Simulation summary

LDA gives MnI2 in C2/m (+3.6% uniaxial strain along [010], other dimensions held) (remark: doubtful) a m_e* of 1.45 m₀.
r2SCAN+D3(BJ) gives Ga5Al3Se8 in P3m1 a m_e* of 0.57 m₀.
PBE predicts that chalcopyrite LiGaTe2 in I-42d has a m_e* of 0.24 m₀.
PBE predicts that vacancy-ordered double perovskite Cs2SnCl6 (-3% isotropic strain within the (110) plane) has a m_e* of 0.64 m₀.
PBE+D4 predicts that KAgO in I4/mmm, no. 139 has a m_e* of 0.62 m₀.
PBEsol predicts that Ti3GeO8 in Cm (+3% biaxial strain in the (100) plane) has a m_e* of 0.82 m₀.
PBEsol gives K2PbGeO4 in C2, no. 5 a m_e* of 1.35 m₀.
LAK predicts that KYTi2O6 in Amm2, no. 38 (constrained to the KYHf2O6 lattice) has a m_e* of 3.05 m₀.
r2SCAN gives Ag3SnP7 in P21/m, no. 11 (ε_biax = +3% in the (001) plane, all other strains zero) (remark: doubtful: the k-points may have missed a band edge, or a crossing of bands) a m_e* of 0.36 m₀.
PBEsol gives ordered Sn0.25Ge0.75O2 in Immm, no. 71 (uniaxial [010] strain of +0.8%) a m_e* of 0.20 m₀.
r2SCAN predicts that SiGe in R-3m (+1.5% uniaxial strain along [0001]) has a m_e* of 0.21 m₀.
rSCAN predicts that ScInAl2N4 in P3m1, no. 156 (-2.25% isotropic strain within the (11-20) plane) has a m_e* of 0.32 m₀.
When GaAs (phase not stated) at ambient pressure is measured, the electron mass is 0.0665 m_e (Gamma6 band edge). PBE predicts that wurtzite GaAs in P63mc, no. 186 (0.5 GPa) (remark: doubtful: the gap is so narrow that the bands may be inverted) has a m_e* of 0.02 m₀.
PBEsol gives ordered In0.5Al0.5As in Pmn21, no. 31 a m_e* of 0.06 m₀.
GLLB-SC predicts that Ge2As2Te5 in P-3m1 (+1% uniaxial strain along [11-20]) has a m_e* of 0.07 m₀.
r2SCAN predicts that NaLiS2 in P3m1 has a m_e* of 0.54 m₀.
PBEsol gives SbFeO2F2 in C2/c (+1% biaxial strain in the (100) plane) (remark: doubtful) a m_e* of 6.27 m₀.
PBE gives ordered In0.5Al0.5N in Pmn21, no. 31 (+3% isotropic strain within the (001) plane) a m_e* of 0.15 m₀.
PBEsol gives Mg2MnSe3 in C2/m, no. 12 (ε_biax = +2% in the (100) plane, all other strains zero) (remark: doubtful) a m_e* of 0.31 m₀.
PBE predicts that InGaS3 in R-3 (remark: doubtful: the gap is so narrow that the bands may be inverted) has a m_e* of 0.06 m₀.
PBEsol gives c-HfO2 a m_e* of 0.80 m₀.
PBEsol gives TiSiO4 in C2, no. 5 (-1% isotropic strain within the (001) plane) (remark: doubtful) a m_e* of 4.92 m₀.
PBEsol predicts that Pb2ZrTiO6 in P4/mmm, no. 123 (7.5 GPa) (remark: doubtful) has a m_e* of 0.26 m₀.
r2SCAN predicts that Sr3ZrTi2O9 in P4/mmm, no. 123 has a m_e* of 0.69 m₀.
LDA gives vacancy-ordered double perovskite Cs2PtCl6 in Fm-3m, no. 225 (+1% axial strain along [111] at fixed cross-section) a m_e* of 0.80 m₀.
PBEsol+D3 gives Li6S2HI in C2, no. 5 (+1.5% isotropic strain within the (001) plane) a m_e* of 0.43 m₀.
PBEsol predicts that Pb2SbTaO6 in Amm2, no. 38 has a m_e* of 0.61 m₀.
PBE gives NaZnHCl2 in Pmmm, no. 47 (15 GPa) a m_e* of 0.70 m₀.
SCAN predicts that SrHfSi3O9 in P-6c2, no. 188 has a m_e* of 0.51 m₀.
In experiments on unstrained CdIn2Te4 (I-4), the electron mass is 0.15 m_e (approximate, nearly independent of composition across the CdIn2Se4-CdIn2Te4 alloys, thermoelectric power). LDA predicts that defect chalcopyrite CdIn2Te4 in I-4, no. 82 (+1.6% axial strain along [001] at fixed cross-section) has a m_e* of 0.08 m₀.
r2SCAN predicts that InAlO3 in R32 (-0.5% biaxial strain in the (0001) plane) has a m_e* of 0.29 m₀.
PBEsol predicts that Li2TaNbO6 in R3, no. 146 (uniaxial [0001] strain of +0.8%) (remark: doubtful) has a m_e* of 1.33 m₀.